{"formula": "Bi2GaIn2SbSe9", "sg": "Cm", "xc": "PET-OMat-S+D3(BJ) (machine-learned potential)", "remark": "doubtful: the cell and its end members may not have kept one structure", "enthalpy of mixing ΔH_mix from the C2/m end members Bi2In2Sb2Se9 and Bi2In2Ga2Se9 [meV/atom]": -1.812}